With r2SCAN meta-GGA, we obtain for the point defect As(N) in 2H-AlN (defect charge +2, spin magnetic moment 2 μB) (remark: rough, as its electronic state depends on the k-points) an on-site force constant of As (softest direction) of 11.3 eV/Å², an on-site force constant of As (intermediate direction) of 12.1 eV/Å² and an on-site force constant of As (stiffest direction) of 14.3 eV/Å².